Calculated properties

With DFT-r2SCAN, we obtain for Nb6MoSn (space group Pm-3, No. 200) an electronic density of states near the Fermi level (within about 0.4 eV) of 0.698 states/eV per atom.
Calculations on copper-site cadmium (Cd_Cu) (site 1 of 2) in Ti2IrNiCu2Al2 (space group P-4m2, No. 115) (1 in 8) with r2SCAN+rVV10 yield an electronic density of states near the Fermi level (within about 0.4 eV) of 0.515 states/eV per atom.
Calculations on W3Mo3Pt2 (space group P-4m2, No. 115) with TASK yield an electronic density of states near the Fermi level (within about 0.4 eV) of 0.703 states/eV per atom.
Calculations on carbon-site silicon (Si_C) in Hf3AlCN (space group P-3m1, No. 164) (1 in 8) with SG4 (remark: doubtful: the average over energy may be far from the value at the Fermi level itself, and can even change the other way) yield an electronic density of states near the Fermi level (within about 0.4 eV) of 0.360 states/eV per atom.
Calculations on Si substituting for Ge (8-fold site) in HfGe2 (space group C2/c) (1 in 20) with r2SCAN+D3(BJ)-ATM yield an electronic density of states near the Fermi level (within about 0.4 eV) of 0.272 states/eV per atom.
Calculations on LaCoBN (space group P4/nmm, No. 129) with DFT-PBEsol yield an electronic density of states near the Fermi level (within about 0.4 eV) of 0.360 states/eV per atom.
Calculations on titanium-site silver (Ag_Ti) in TiCr2 (space group Fd-3m, No. 227) (12.5% Ag) with DFT-PBEsol yield an electronic density of states near the Fermi level (within about 0.4 eV) of 0.887 states/eV per atom.
With DFT-PBEsol, we obtain for La4Fe4Si5Ge3 (space group Cm, No. 8) an electronic density of states near the Fermi level (within about 0.4 eV) of 0.577 states/eV per atom and an enthalpy of mixing ΔH_mix from the P21/m end members LaFeSi2 and LaFeGe2 of -13.24 meV/atom.
Calculations on A15 Mo3Ir with SOGGA yield an electronic density of states near the Fermi level (within about 0.4 eV) of 1.066 states/eV per atom.
With MS0, we obtain for a neutral tellurium vacancy (V_Te) (4-fold site) in Sc3Te4 (space group Pbam, No. 55) (28-atom cell) an electronic density of states near the Fermi level (within about 0.4 eV) of 0.442 states/eV per atom.
With DFT-PBEsol, we obtain for carbon-site nitrogen (N_C) (site 2 of 2) in Zr5NbC6 (space group C2/m, No. 12) (1 in 18) an electronic density of states near the Fermi level (within about 0.4 eV) of 0.239 states/eV per atom.
With HSE12s, we obtain for Br substituting for B in AlB2-type NbB2 (space group P6/mmm) (25% Br) an electronic density of states near the Fermi level (within about 0.4 eV) of 0.399 states/eV per atom.